Computed values

compound  case  method  remark  result
Al(CH3)2F adsorbed on Mo(110)  -  optB88-vdW//rev-vdW-DF2  the same calculation in rev-vdW-DF2 missed its lab check on binding energies; a pose with a barely broken bond is lower; some starts fell apart, so it may be short-lived  adsorption free energy in the harmonic approximation at 200 °C and 10 Pa -0.40 eV; adsorption free energy in the harmonic approximation at 300 °C and 10 Pa -0.12 eV; adsorption free energy in the harmonic approximation at 400 °C and 10 Pa 0.15 eV
freestanding (001)-oriented tetragonal HfO2 (P42/nmc) thin film with a thickness of 6 cation layers  indexed on a 3.6 × 3.6 × 5.2 Å cell, with 2 × (O replaced by NH) on each face per 25 Å² cell  HSE06 on r2SCAN+rVV10 geometries  this method missed its lab check; it may have no barrier to the lower form; sensitive to the arrangement of H; only metastable; the k-mesh can miss a band edge  ionization energy (IE) from the bulk VBM to the mean vacuum level of the two faces 7.15 eV
SiH2(NHtBu)2 adsorbed on Si(100)-(2×1), with one F on each dimer atom  coverage 0.42 per nm², intact  RPBE-D3//r2SCAN+rVV10  not checked against measurements  adsorbate binding energy Eb (more negative = stronger binding) -0.46 eV
first-formed intermediate in the aqueous reaction of HCl with the InP model cluster InCl2(H2O)-PH2 that cleaves the indium–phosphorus bond  3 further explicit waters, etchant at 1 mol/L, its parts already together, a path on which the metal first binds the new group; at this point: with the bond whole and a new group other than water on the metal  ωB97M-V/SMD//B3LYP-D4  -  Wiberg index of the scissile In–P bond to the leaving group 0.92; central In atomic charge (IAO) 0.96 e; leaving-phosphorus IAO charge -0.23 e